Relaxed structures from a DFT study of these cases:
- an O vacancy with 2 La in place of 2 Hf beside it near the interface of amorphous HfO2 on amorphous SiO2
- an O vacancy near the interface of amorphous HfO2 on amorphous SiO2

They can include metastable forms and reference structures, such as a clean host or a free molecule. Learned potentials proposed many of the starting structures, and made any amorphous part.

A periodic cell (Hf38La2O149Si35, charge -4), relaxed in r2SCAN:
224
Lattice="11 0 0 0 11 0 0 0 24.3671" pbc="T T T"
Si 7.963 2.387 0.122
Hf 3.362 10.792 0.12
Hf 8.096 7.3 0.326
O 1.403 3.15 0.456
O 0.912 8.662 0.635
O 6.96 1.295 0.821
O 9.35 2.756 0.925
Hf 4.328 7.578 0.856
Hf 10.642 4.537 0.987
O 8.845 5.441 0.957
O 1.634 0.275 1.075
O 6.206 8.031 1.135
O 9.11 8.876 1.271
Hf 7.236 10.162 1.407
Hf 10.751 10.469 1.388
O 3.909 0.984 1.751
O 3.483 9.271 1.774
O 8.94 0.261 1.919
Hf 2.119 2.019 2.093
O 0.682 5.813 2.158
O 3.466 6.661 2.412
O 4.184 3.405 2.551
O 0.129 1.332 2.683
Hf 5.674 2.01 2.688
O 7.372 3.133 2.791
O 5.746 10.878 2.8
Hf 7.981 5.293 2.926
Hf 9.234 2.048 3.03
Hf 1.521 7.624 3.017
O 0.141 9.189 2.955
O 9.775 4.236 3.106
O 7.505 9.2 3.171
Hf 9.21 8.283 3.253
O 1.457 3.394 3.424
Hf 3.702 10.418 3.417
O 6.026 5.486 3.647
Hf 4.025 5.1 3.677
O 2.505 0.96 3.893
O 8.286 0.841 4.311
Hf 0.377 4.973 4.271
O 10.883 7.09 4.257
O 2.71 8.634 4.292
O 8.297 6.657 4.44
O 2.168 5.935 4.514
O 5.444 1.721 4.663
O 10.184 2.476 5.031
La 6.657 10.195 5.04
Hf 1.238 2.018 5.086
O 4.375 10.152 5.228
O 3.796 3.782 5.306
O 9.244 9.166 5.309
O 5.945 8.031 5.452
O 4.429 6.12 5.578
O 7.569 4.357 5.71
Hf 6.536 6.13 5.675
O 0.453 0.196 5.788
Hf 9.384 0.378 5.893
O 1.261 3.911 5.865
O 10.208 5.335 5.957
Hf 4.007 8.29 6.019
Hf 9.766 7.336 6.06
Hf 4.547 2.211 6.378
Hf 9.169 3.66 6.555
Hf 2.744 5.115 6.574
O 2.511 1.698 6.698
O 8.63 1.839 7.024
O 8.058 6.859 7.07
O 0.328 8.018 7.163
O 4.936 0.45 7.413
O 3.116 7.002 7.411
O 2.62 9.606 7.418
Hf 0.648 10.048 7.38
O 5.854 2.977 7.695
O 5.043 8.742 7.816
O 9.627 10.49 7.884
O 3.399 3.78 8.032
O 0.089 3.071 8.101
O 1.223 5.559 8.074
O 5.829 5.833 8.14
La 7.086 0.817 8.307
O 8.887 4.316 8.48
Hf 1.891 2.276 8.553
O 0.934 0.494 8.79
Hf 1.693 7.463 8.754
Hf 3.98 10.337 8.82
Hf 7.822 6.055 8.911
Hf 5.143 4.053 9.291
Hf 10.849 4.673 9.284
O 9.775 6.516 9.411
Hf 4.969 7.451 9.355
O 3.435 1.279 9.515
O 0.438 8.968 9.609
O 3.234 8.502 9.696
O 5.944 10.211 9.768
Hf 10.171 10.884 9.848
O 6.992 7.605 9.886
O 8.709 1.324 9.982
O 3.876 5.853 9.987
O 6.924 4.698 10.224
O 5.997 2.29 10.302
O 1.433 3.597 10.338
O 1.129 6.352 10.538
Hf 7.966 3.002 10.781
O 9.09 9.322 10.756
Hf 10.445 7.724 10.934
O 9.873 3.768 11.006
O 3.972 3.66 11.06
Hf 7.052 9.297 11.115
O 0.029 0.879 11.322
Hf 4.256 1.666 11.419
Hf 2.645 5.134 11.445
O 3.86 10.614 11.436
O 5.123 8.271 11.458
Hf 0.338 2.671 11.901
O 9.048 6.664 12.024
O 7.316 10.914 12.245
Si 4.193 9.311 12.296
O 2.439 1.936 12.439
O 7.809 2.494 12.648
O 0.356 7.98 12.67
O 5.391 1.564 13.044
O 1.089 4.422 12.987
Si 6.955 1.198 13.145
O 3.531 5.946 13.058
O 7.282 8.197 13.095
O 2.928 8.707 13.115
Si 8.436 7.065 13.421
O 5.229 9.728 13.537
Si 1.831 1.427 13.868
O 0.378 2.111 13.87
O 1.652 10.841 13.908
O 7.73 5.854 14.231
Si 0.065 7.615 14.197
O 9.675 4.143 14.304
Si 6.19 8.669 14.253
Si 0.283 4.548 14.418
Si 4.338 6.059 14.426
O 9.465 7.81 14.439
Si 2.199 9.422 14.375
O 5.394 7.31 14.574
O 7.392 0.9 14.687
O 5.078 4.619 14.664
O 0.413 6.136 14.688
O 2.832 1.906 15.032
O 0.992 8.608 15.068
Si 8.441 4.743 15.175
O 7.12 9.362 15.396
O 3.301 9.624 15.531
O 7.249 3.813 15.807
O 0.772 3.94 15.844
O 3.462 6.283 15.8
Si 7.766 10.828 15.799
Si 5.63 3.906 16.011
O 9.358 10.945 16.163
O 4.995 2.442 16.332
O 9.187 5.435 16.429
Si 3.449 1.984 16.508
O 0.421 1.475 16.873
Si 0.962 3.009 17.131
Si 3.435 10.025 17.069
O 7.117 0.21 17.224
O 3.194 0.598 17.288
O 5.074 4.806 17.267
Si 4.172 6.168 17.257
Si 10.091 0.699 17.411
O 2.567 3.026 17.387
O 4.961 9.835 17.433
O 5.26 7.325 17.559
Si 8.972 5.751 17.983
O 2.507 9.074 17.969
O 9.22 1.875 18.145
O 7.622 6.557 18.157
Si 6.234 10.33 18.224
O 3.033 6.431 18.382
O 0.213 3.517 18.485
O 10.218 6.615 18.505
O 10.411 10.613 18.569
Si 6.427 7.452 18.671
O 6.963 8.975 18.72
O 8.759 4.379 18.796
Si 9.731 3.129 19.052
Si 2.634 7.876 19.056
O 5.89 0.256 19.483
O 1.215 7.724 19.743
Si 10.681 7.294 19.899
O 5.924 6.955 20.121
O 3.743 8.362 20.136
Si 9.874 10.248 20.069
O 9.824 8.639 20.188
O 8.39 10.841 20.282
Si 6.98 0.548 20.642
O 9.67 2.833 20.643
O 7.173 2.14 20.714
O 10.489 6.214 21.074
Si 4.748 7.516 21.106
O 10.871 10.908 21.14
Si 8.333 2.874 21.587
O 3.861 6.295 21.66
O 7.851 4.369 21.933
O 6.372 10.961 21.986
O 5.451 8.506 22.17
O 0.96 1.833 22.534
O 5.26 4.303 22.517
Si 0.407 0.293 22.624
O 2.659 4.037 22.634
O 1.047 7.523 22.597
Si 10.718 6.539 22.672
Si 3.885 5.116 22.807
O 1.685 10.226 22.902
O 8.491 2.031 22.961
Si 6.196 9.709 22.982
Si 6.726 4.711 23.088
O 9.492 7.336 23.26
Si 2.085 2.694 23.368
O 0.01 5.207 23.529
O 6.78 6.228 23.527
O 3.264 1.623 23.624
Si 1.616 8.656 23.57
O 3.232 8.601 23.749
O 7.554 9.33 23.731
O 10.397 10.982 23.801
O 3.911 5.869 24.216
O 5.311 10.275 24.222
O 7.002 3.689 24.322

A periodic cell (Hf38La2O149Si35, charge -3, net moment 1 μB), relaxed in r2SCAN:
224
Lattice="11 0 0 0 11 0 0 0 24.3671" pbc="T T T"
Si 7.954 2.409 0.12
Hf 3.366 10.79 0.134
Hf 8.076 7.331 0.219
O 1.358 3.172 0.479
O 0.896 8.672 0.62
O 6.958 1.327 0.848
O 9.323 2.803 0.941
Hf 4.332 7.572 0.87
Hf 10.606 4.579 1.039
O 1.648 0.263 1.091
O 6.239 7.97 1.144
O 8.808 5.61 1.182
O 9.112 8.794 1.294
Hf 7.236 10.151 1.427
Hf 10.776 10.448 1.364
O 3.921 0.969 1.775
O 3.486 9.266 1.792
O 8.951 0.229 1.88
Hf 2.134 2.03 2.088
O 0.692 5.806 2.185
O 3.453 6.662 2.416
O 4.176 3.398 2.55
O 0.133 1.328 2.658
Hf 5.663 1.996 2.689
O 7.366 3.134 2.839
O 5.764 10.869 2.802
Hf 9.269 2.011 3.015
Hf 1.547 7.624 3.05
O 0.16 9.197 2.965
O 9.804 4.185 3.138
Hf 7.934 5.148 3.132
O 7.511 9.178 3.174
Hf 9.255 8.323 3.319
O 1.481 3.386 3.44
Hf 3.706 10.416 3.434
Hf 4.01 5.091 3.69
O 5.988 5.52 3.661
O 2.501 0.955 3.891
O 8.327 0.804 4.287
Hf 0.406 4.965 4.286
O 10.894 7.09 4.265
O 2.712 8.645 4.319
O 2.179 5.949 4.524
O 8.319 6.716 4.45
O 5.448 1.71 4.661
O 10.209 2.452 5.046
La 6.674 10.196 5.048
Hf 1.268 2.013 5.109
O 4.394 10.153 5.238
O 3.817 3.786 5.313
O 9.279 9.177 5.309
O 7.678 4.412 5.432
O 5.958 8.024 5.46
O 4.42 6.134 5.603
Hf 6.513 6.158 5.746
O 0.473 0.192 5.796
Hf 9.405 0.394 5.907
O 1.287 3.916 5.871
O 10.24 5.339 5.971
Hf 9.785 7.323 6.082
Hf 4.004 8.304 6.051
Hf 4.565 2.208 6.39
Hf 9.161 3.664 6.502
Hf 2.764 5.114 6.604
O 2.531 1.695 6.708
O 8.573 1.865 6.977
O 8.073 6.842 7.075
O 0.347 8.016 7.168
O 4.95 0.46 7.432
O 3.14 7.001 7.448
O 2.641 9.61 7.42
Hf 0.669 10.045 7.389
O 5.894 3.006 7.66
O 5.061 8.753 7.819
O 9.641 10.515 7.885
O 3.423 3.767 8.034
O 0.088 3.049 8.071
O 1.24 5.549 8.077
O 5.866 5.831 8.089
La 7.102 0.8 8.313
O 8.885 4.326 8.412
Hf 1.896 2.268 8.566
O 0.953 0.485 8.804
Hf 1.698 7.456 8.776
Hf 7.842 6.058 8.935
Hf 3.996 10.34 8.851
Hf 5.159 4.041 9.29
Hf 10.846 4.649 9.254
O 9.797 6.504 9.399
Hf 4.972 7.446 9.35
O 3.447 1.283 9.513
O 0.442 8.966 9.608
O 3.242 8.498 9.7
O 5.955 10.214 9.778
O 6.995 7.61 9.873
Hf 10.181 10.878 9.86
O 8.717 1.323 9.98
O 3.91 5.833 9.98
O 6.94 4.694 10.213
O 6.005 2.29 10.281
O 1.43 3.586 10.321
O 1.151 6.353 10.541
Hf 7.964 2.987 10.795
O 9.096 9.312 10.751
Hf 10.451 7.714 10.941
O 9.87 3.763 10.977
O 3.978 3.649 11.053
Hf 7.059 9.291 11.128
O 0.03 0.878 11.325
Hf 4.253 1.659 11.424
Hf 2.656 5.126 11.447
O 5.128 8.255 11.44
O 3.864 10.599 11.404
Hf 0.335 2.673 11.901
O 9.04 6.659 12.006
O 7.342 10.912 12.244
Si 4.193 9.296 12.275
O 2.437 1.924 12.425
O 7.814 2.489 12.658
O 0.357 7.964 12.669
O 5.401 1.549 13.031
O 1.1 4.413 12.98
O 3.539 5.935 13.053
O 7.287 8.187 13.091
O 2.927 8.7 13.094
Si 6.965 1.186 13.152
Si 8.438 7.05 13.415
O 5.239 9.717 13.506
Si 1.836 1.42 13.862
O 0.382 2.101 13.861
O 1.674 10.834 13.914
O 7.733 5.835 14.216
Si 0.073 7.602 14.201
Si 6.189 8.661 14.246
O 9.688 4.14 14.291
Si 0.295 4.539 14.42
Si 4.347 6.044 14.425
O 9.47 7.788 14.433
Si 2.213 9.408 14.369
O 5.394 7.302 14.563
O 7.39 0.891 14.693
O 5.089 4.605 14.655
O 0.433 6.126 14.689
O 2.842 1.917 15.011
O 0.999 8.604 15.06
Si 8.447 4.729 15.165
O 7.112 9.355 15.39
O 3.328 9.582 15.517
O 7.259 3.793 15.793
O 0.778 3.921 15.842
O 3.474 6.266 15.799
Si 7.764 10.817 15.804
Si 5.641 3.887 16.001
O 9.356 10.928 16.163
O 5.007 2.422 16.316
O 9.187 5.423 16.422
Si 3.46 1.968 16.49
O 0.427 1.453 16.866
Si 0.975 2.985 17.128
Si 3.444 9.998 17.054
O 7.112 0.197 17.228
O 3.199 0.573 17.248
O 5.086 4.783 17.26
Si 4.188 6.147 17.254
Si 10.098 0.677 17.408
O 2.579 3.001 17.38
O 4.962 9.808 17.448
O 5.28 7.3 17.558
Si 8.984 5.728 17.98
O 2.507 9.053 17.954
O 9.231 1.851 18.152
O 7.634 6.526 18.182
Si 6.24 10.305 18.227
O 3.051 6.413 18.382
O 0.232 3.489 18.486
O 10.233 6.597 18.492
O 10.412 10.588 18.567
Si 6.441 7.432 18.674
O 6.983 8.953 18.711
O 8.783 4.356 18.795
Si 2.646 7.86 19.045
Si 9.75 3.104 19.051
O 5.898 0.216 19.498
O 1.232 7.701 19.743
Si 10.698 7.273 19.883
O 5.932 6.953 20.131
O 3.747 8.356 20.13
Si 9.886 10.226 20.068
O 9.846 8.617 20.194
O 8.401 10.805 20.312
Si 6.991 0.522 20.646
O 9.688 2.809 20.646
O 7.189 2.113 20.706
O 10.511 6.188 21.062
Si 4.751 7.516 21.103
O 10.891 10.897 21.131
Si 8.345 2.85 21.575
O 3.864 6.301 21.677
O 7.849 4.346 21.9
O 6.373 10.974 22.01
O 5.444 8.513 22.175
O 0.967 1.834 22.544
O 5.251 4.287 22.513
Si 0.422 0.291 22.611
Si 10.704 6.546 22.649
O 1.043 7.511 22.609
O 2.642 4.058 22.67
Si 3.887 5.119 22.816
O 1.706 10.228 22.902
O 8.488 2.032 22.97
Si 6.727 4.702 23.043
Si 6.188 9.713 22.984
O 9.458 7.367 23.178
Si 2.061 2.714 23.398
O 6.811 6.231 23.441
O 10.914 5.241 23.573
Si 1.62 8.656 23.565
O 3.244 1.654 23.699
O 7.551 9.323 23.732
O 3.232 8.593 23.768
O 10.412 10.971 23.789
O 3.95 5.868 24.229
O 7.029 3.736 24.318
O 5.322 10.253 24.253

A periodic cell (Hf38La2O149Si35, charge -3, net moment 1 μB), relaxed in r2SCAN:
224
Lattice="11 0 0 0 11 0 0 0 24.3671" pbc="T T T"
Si 7.923 2.399 0.12
Hf 3.364 10.778 0.143
Hf 8.088 7.38 0.157
O 1.298 3.186 0.478
O 0.929 8.611 0.692
O 6.938 1.32 0.857
O 9.281 2.817 0.945
Hf 4.357 7.561 0.872
O 1.643 0.236 1.096
Hf 10.552 4.59 1.064
O 6.276 7.962 1.158
O 9.102 8.733 1.347
O 8.732 5.768 1.358
Hf 10.765 10.447 1.373
Hf 7.217 10.117 1.474
O 3.907 0.951 1.78
O 3.52 9.265 1.77
O 8.938 0.199 1.893
Hf 2.122 2.03 2.075
O 0.7 5.773 2.148
O 3.443 6.658 2.389
O 4.138 3.377 2.531
O 0.114 1.327 2.609
Hf 5.629 1.97 2.69
O 5.746 10.861 2.818
O 7.348 3.086 2.859
Hf 9.264 1.986 3.019
Hf 1.521 7.631 2.977
O 0.186 9.286 3.014
O 9.798 4.152 3.124
Hf 7.886 5.049 3.18
O 7.496 9.185 3.218
O 1.473 3.373 3.436
Hf 3.668 10.403 3.435
Hf 9.313 8.472 3.476
O 5.953 5.519 3.611
Hf 3.978 5.075 3.674
O 2.47 0.953 3.877
O 10.936 7.088 4.206
O 8.317 0.801 4.3
Hf 0.415 4.973 4.263
O 8.298 6.725 4.323
O 2.701 8.637 4.269
O 2.193 5.935 4.506
O 5.432 1.717 4.663
O 10.201 2.44 5.047
Hf 1.272 2.018 5.124
La 6.646 10.238 5.092
O 4.357 10.162 5.234
O 3.803 3.782 5.298
O 7.677 4.43 5.357
O 5.922 8.042 5.391
O 9.253 9.307 5.397
O 4.419 6.126 5.596
Hf 6.494 6.199 5.705
O 0.463 0.218 5.82
Hf 9.397 0.44 5.942
O 1.279 3.923 5.864
O 10.228 5.329 5.915
Hf 9.782 7.331 6.01
Hf 3.969 8.305 6.019
Hf 4.562 2.229 6.401
Hf 9.151 3.688 6.475
Hf 2.752 5.12 6.596
O 2.535 1.705 6.718
O 8.509 1.916 6.968
O 8.031 6.844 7.01
O 0.344 8.036 7.142
O 4.975 0.469 7.399
O 3.109 7.015 7.415
O 2.62 9.636 7.389
Hf 0.631 10.05 7.408
O 5.886 3.035 7.667
O 5.045 8.755 7.774
O 9.616 10.586 7.919
O 3.417 3.785 8.029
O 0.08 3.055 8.066
O 1.223 5.561 8.059
O 5.841 5.86 8.088
La 7.101 0.842 8.352
O 8.89 4.368 8.37
Hf 1.886 2.276 8.577
O 0.958 0.495 8.828
Hf 1.677 7.472 8.751
Hf 3.982 10.355 8.799
Hf 7.836 6.088 8.887
Hf 10.834 4.671 9.239
Hf 5.153 4.076 9.292
Hf 4.968 7.477 9.337
O 9.782 6.523 9.403
O 3.462 1.292 9.5
O 0.425 8.98 9.596
O 3.235 8.525 9.668
O 5.93 10.205 9.754
O 6.993 7.634 9.853
Hf 10.174 10.906 9.886
O 8.721 1.365 10.01
O 3.909 5.864 9.979
O 6.95 4.721 10.186
O 6.001 2.32 10.295
O 1.422 3.604 10.315
O 1.143 6.367 10.522
Hf 7.954 3.021 10.819
O 9.091 9.334 10.768
Hf 10.442 7.726 10.937
O 3.965 3.672 11.044
O 9.863 3.795 10.972
Hf 7.045 9.303 11.117
O 0.028 0.905 11.349
Hf 4.246 1.675 11.423
Hf 2.65 5.153 11.439
O 5.118 8.279 11.445
O 3.861 10.627 11.435
Hf 0.329 2.708 11.9
O 9.033 6.671 12.001
O 7.305 10.941 12.217
Si 4.192 9.32 12.291
O 2.433 1.949 12.428
O 7.8 2.513 12.678
O 0.363 7.947 12.666
O 5.385 1.577 13.041
O 1.097 4.44 12.98
O 3.533 5.954 13.051
O 7.284 8.203 13.087
O 2.924 8.717 13.104
Si 6.947 1.203 13.15
Si 8.433 7.061 13.408
O 5.236 9.73 13.527
Si 1.823 1.431 13.857
O 0.382 2.14 13.868
O 1.632 10.845 13.888
O 7.725 5.845 14.208
Si 0.071 7.6 14.2
Si 6.19 8.667 14.249
O 9.683 4.152 14.287
Si 0.293 4.542 14.424
Si 4.342 6.056 14.422
O 9.468 7.792 14.428
Si 2.189 9.431 14.363
O 5.079 4.614 14.649
O 5.395 7.309 14.563
O 7.389 0.88 14.682
O 0.429 6.129 14.708
O 2.832 1.887 15.022
O 0.987 8.613 15.057
Si 8.438 4.738 15.155
O 7.12 9.349 15.396
O 3.293 9.633 15.518
O 7.253 3.796 15.779
O 3.477 6.279 15.803
Si 7.764 10.816 15.8
O 0.764 3.927 15.854
Si 5.635 3.889 15.989
O 9.354 10.929 16.166
O 5.004 2.424 16.303
O 9.168 5.431 16.418
Si 3.46 1.968 16.493
O 0.429 1.45 16.869
Si 0.975 2.984 17.131
Si 3.438 10.013 17.059
O 7.105 0.199 17.221
O 3.218 0.587 17.287
O 5.085 4.779 17.255
Si 4.197 6.149 17.254
Si 10.1 0.675 17.41
O 2.58 3.01 17.374
O 4.96 9.793 17.432
O 5.304 7.287 17.559
Si 8.996 5.723 17.98
O 2.509 9.061 17.962
O 9.233 1.844 18.159
O 7.663 6.534 18.225
Si 6.234 10.3 18.214
O 3.066 6.424 18.386
O 0.24 3.476 18.499
O 10.266 6.576 18.478
O 10.416 10.585 18.569
Si 6.452 7.431 18.684
O 6.983 8.956 18.709
O 8.795 4.35 18.794
Si 2.656 7.867 19.05
Si 9.756 3.096 19.058
O 5.895 0.206 19.49
O 1.245 7.701 19.756
Si 10.712 7.263 19.868
O 5.933 6.955 20.14
O 3.754 8.364 20.139
Si 9.888 10.21 20.066
O 9.846 8.599 20.172
O 8.403 10.791 20.318
Si 6.99 0.51 20.636
O 7.189 2.101 20.694
O 9.687 2.8 20.654
O 10.526 6.178 21.05
Si 4.751 7.516 21.111
O 10.896 10.863 21.139
Si 8.337 2.837 21.574
O 3.86 6.299 21.679
O 7.837 4.332 21.895
O 6.365 10.972 22.002
O 5.452 8.505 22.188
O 5.239 4.279 22.506
Si 0.415 0.26 22.622
O 0.96 1.804 22.555
Si 10.675 6.547 22.635
O 2.618 4.061 22.683
O 1.042 7.467 22.66
Si 3.877 5.113 22.815
O 1.688 10.187 22.94
O 8.463 2.021 22.973
Si 6.715 4.695 23.035
Si 6.187 9.719 22.985
O 9.444 7.429 23.102
Si 2.028 2.717 23.414
O 6.825 6.224 23.428
O 10.775 5.248 23.587
Si 1.625 8.614 23.611
O 3.215 1.673 23.749
O 7.556 9.339 23.733
O 3.237 8.563 23.775
O 10.395 10.939 23.791
O 3.966 5.859 24.227
O 7.019 3.743 24.321
O 5.318 10.243 24.252

A periodic cell (Hf38La2O149Si35, charge +4), relaxed in r2SCAN:
224
Lattice="11 0 0 0 11 0 0 0 24.3671" pbc="T T T"
O 6.922 3.43 0.075
Hf 8.047 7.336 0.105
Si 8.062 2.266 0.181
Hf 3.301 10.664 0.175
O 1.254 3.317 0.483
O 0.975 8.479 0.562
Hf 4.333 7.482 0.81
O 9.325 2.889 1.049
O 7.373 1.055 1.094
Hf 10.605 4.606 1.059
Hf 10.841 10.161 1.171
O 1.624 0.204 1.323
O 6.223 7.991 1.272
O 8.993 8.884 1.367
O 8.743 5.94 1.542
Hf 7.023 9.926 1.491
O 4.039 0.858 1.758
O 3.452 9.2 1.765
Hf 2.407 2.106 1.863
O 9.885 0.413 2.338
O 0.638 5.8 2.265
O 3.464 6.604 2.381
O 4.138 3.326 2.547
Hf 5.67 1.912 2.771
O 0.471 2.192 2.834
O 7.347 3.087 2.937
O 0.195 9.02 2.908
O 5.687 10.76 2.949
Hf 1.599 7.531 3.028
Hf 9.234 2.093 3.094
Hf 7.875 5.078 3.234
O 1.306 3.324 3.337
O 9.761 4.197 3.268
O 7.573 9.289 3.316
Hf 9.301 8.36 3.395
Hf 3.605 10.389 3.416
Hf 4.024 5.087 3.694
O 5.97 5.533 3.696
O 2.576 1.073 3.818
O 8.26 0.746 4.264
O 2.715 8.61 4.327
Hf 0.28 5.048 4.37
O 8.337 6.758 4.367
O 10.898 7.099 4.398
O 2.164 5.87 4.461
O 5.467 1.716 4.708
Hf 1.333 1.97 5.117
O 10.19 2.295 5.119
O 3.704 3.73 5.245
O 4.325 10.184 5.242
La 6.564 10.294 5.164
O 9.325 9.23 5.322
O 5.91 8.062 5.427
O 7.668 4.446 5.476
O 4.393 6.095 5.61
O 0.517 0.137 5.75
Hf 9.523 0.331 5.815
O 1.233 3.907 5.801
Hf 6.467 6.192 5.809
Hf 3.951 8.299 6.042
O 10.121 5.285 6.064
Hf 9.793 7.285 6.18
Hf 4.509 2.24 6.419
Hf 9.071 3.531 6.598
Hf 2.722 5.108 6.598
O 2.501 1.671 6.721
O 8.268 1.658 6.725
O 8.016 6.914 7.058
O 0.384 8.004 7.148
O 4.991 0.444 7.362
O 3.057 7.014 7.395
O 2.668 9.685 7.365
Hf 0.743 10.007 7.438
O 5.845 3.045 7.658
O 9.652 10.584 7.744
O 5.003 8.75 7.819
O 10.978 3.037 7.965
O 3.395 3.745 7.97
O 1.225 5.484 8.044
O 5.843 5.854 8.041
La 6.928 1.004 8.523
O 8.747 4.235 8.461
Hf 1.847 2.285 8.595
O 0.898 0.504 8.8
Hf 1.661 7.382 8.809
Hf 7.801 6.104 8.937
Hf 3.966 10.323 8.909
Hf 10.786 4.634 9.238
Hf 5.094 4.104 9.311
O 9.792 6.505 9.255
O 3.462 1.309 9.427
Hf 4.93 7.435 9.373
O 0.405 8.995 9.484
O 3.182 8.502 9.649
O 5.928 10.222 9.704
O 6.966 7.668 9.803
O 8.741 1.487 9.886
O 3.816 5.84 9.914
Hf 10.114 10.97 9.866
O 6.006 2.372 10.245
O 6.846 4.808 10.242
O 1.343 3.528 10.268
O 1.062 6.31 10.515
O 9.051 9.372 10.649
Hf 7.956 3.158 10.812
Hf 10.386 7.749 10.889
O 3.912 3.654 11.005
O 9.862 3.844 10.986
Hf 7.034 9.289 11.146
O 10.976 0.85 11.327
O 3.828 10.585 11.278
Hf 4.168 1.671 11.431
O 5.083 8.258 11.36
Hf 2.58 5.112 11.481
O 8.949 6.733 11.877
O 7.321 0.033 12.025
Hf 0.266 2.664 11.961
Si 4.157 9.303 12.22
O 2.366 1.914 12.368
O 7.79 2.559 12.622
O 0.313 8.008 12.568
O 5.38 1.566 12.948
O 1.099 4.36 12.979
O 3.49 5.942 12.991
O 7.277 8.246 13.046
Si 6.956 1.224 13.067
O 2.929 8.703 13.069
Si 8.409 7.068 13.348
O 5.262 9.758 13.372
O 0.346 1.976 13.844
Si 1.87 1.452 13.882
O 1.961 10.881 14.022
O 7.722 5.831 14.108
Si 0.067 7.667 14.128
O 9.705 4.188 14.202
Si 6.143 8.682 14.206
O 9.462 7.79 14.341
Si 0.291 4.612 14.432
Si 4.32 6.047 14.369
O 5.353 7.315 14.418
Si 2.309 9.379 14.42
O 7.412 0.832 14.55
O 5.073 4.62 14.576
O 0.489 6.195 14.591
O 2.833 2.176 14.927
O 0.968 8.69 14.975
Si 8.429 4.733 15.087
O 7.019 9.36 15.373
O 3.415 9.355 15.595
O 7.246 3.781 15.683
O 3.458 6.29 15.736
O 0.734 3.943 15.824
Si 7.645 10.841 15.778
Si 5.638 3.926 15.938
O 4.971 2.49 16.295
O 9.194 10.939 16.252
Si 3.425 2.038 16.427
O 9.151 5.419 16.355
O 0.313 1.482 16.837
O 3.157 0.555 16.981
O 6.789 0.312 17.056
Si 0.905 2.993 17.124
Si 3.366 9.973 17.091
O 5.132 4.872 17.185
Si 4.224 6.232 17.169
Si 10.019 0.688 17.442
O 2.509 2.971 17.382
O 5.361 7.387 17.356
O 4.768 9.799 17.81
Si 8.945 5.709 17.922
O 2.338 9.121 17.994
O 7.638 6.577 18.132
Si 6.178 10.399 18.22
O 9.166 1.82 18.261
O 3.159 6.546 18.34
O 10.214 6.547 18.439
O 0.162 3.515 18.469
Si 6.481 7.564 18.532
O 7.064 9.074 18.528
O 10.394 10.572 18.558
O 8.705 4.354 18.758
Si 2.588 7.909 19.05
Si 9.697 3.129 19.07
O 5.998 0.297 19.524
O 1.209 7.561 19.744
Si 10.657 7.213 19.828
O 5.89 7.146 19.98
Si 9.904 10.181 20.051
O 3.616 8.4 20.221
O 9.845 8.573 20.175
O 8.461 10.793 20.433
Si 7.055 0.534 20.698
O 9.704 2.904 20.691
O 7.232 2.119 20.858
O 10.414 6.141 21.035
Si 4.725 7.538 21.031
O 10.981 10.811 21.097
O 3.969 6.231 21.611
Si 8.414 2.851 21.669
O 6.37 10.957 22.039
O 7.873 4.302 22.144
O 5.442 8.436 22.207
O 1.036 7.434 22.536
Si 0.425 0.251 22.564
O 0.97 1.792 22.575
O 2.601 4.037 22.625
O 5.214 4.177 22.627
Si 10.649 6.534 22.58
Si 3.872 5.079 22.756
Si 6.142 9.687 22.958
O 1.719 10.199 22.984
O 8.637 1.984 23.054
O 9.446 7.423 23.149
Si 6.671 4.509 23.221
Si 1.952 2.782 23.414
Si 1.667 8.546 23.475
O 10.755 5.288 23.626
O 3.267 8.541 23.729
O 10.396 10.9 23.737
O 6.755 6.019 23.766
O 7.469 9.251 23.772
O 3.049 1.771 24.101
O 3.859 5.84 24.181
O 5.279 10.232 24.266
